We ran SCAN on Ti3AlC2 [P63/mmc] and found that its formation energy is -0.88 eV/atom. We ran vdW-DF3-opt2 on Nd2Zr2O7 [Fd-3m] and found that its formation energy is -3.67 eV/atom. In experiments on it, the formation enthalpy is -4122 kJ/mol (298 K).